DFT results

DFT-PBE run on w-BN, under 16 GPa finished: elastic stiffness coefficient c33 = 1138 GPa, elastic stiffness coefficient c44 = 348.8 GPa, Hill-averaged Poisson ratio = 0.138, longitudinal sound speed in the polycrystalline material = 16.48 km s⁻¹, polycrystalline transverse sound velocity = 10.68 km s⁻¹, Debye temperature derived from elastic moduli = 1949 K; vs lab value: BN (cubic, F-43m) at ambient pressure: Poisson's ratio 0.12; BN (w-BN (wurtzite), P63mc) at ambient pressure: Debye temperature 1460 K; BN (wurtzite, P63mc) at ambient pressure: longitudinal speed of sound 16 km/s (orientational average, inelastic X-ray scattering), transverse speed of sound 11450 m/s (orientational average, inelastic X-ray scattering)